Simulation summary

Compound  Symmetry  System  Method  Substitution energy [eV]
SnIn$_2$La  P4/mmm, #123  barium-for-lanthanum substitution, 1 out of 8  hybrid DFT (HSE06)  1.17